DFT results

formula  space group  case  theory  result
Ga5P3As2  No. 160  -0.75% equibiaxial strain in (0001)  vdW-DF2  strain energy per atom 1.228 meV per atom; average in-plane normal stress (+ tensile, − compressive) -1.092 GPa
TiNbVN3  Imm2  -  PET-OMat-S (machine-learned potential)  V/N 9.9 Å^3/atom
wurtzite GaN  P63mc  +5.4% shear strain between [0001] and [11-20]  PBE  strain energy per atom 9.548 meV per atom; shearing stress 4.811 GPa
Ge2STe  No. 8  -0.75% equibiaxial strain in (100)  MACE-MPA-0 (machine-learned potential)  V/N 24.7 Å^3/atom
ZrGe2O6  No. 21  at the lattice parameters of TiGe2O6  HSEsol  calculated band gap 5.87 eV
Cu2PbGeO4  P-3m1  -  HSE03  calculated band gap 0.00 eV
spinel ZnSc2O4  -  -  SevenNet-0 (machine-learned potential)  V/N 12.3 Å^3/atom
hafnium titanium silicide Hf4Ti4Si5  No. 65  +3% equibiaxial strain in (001)  PBE  V/N 19.0 Å^3/atom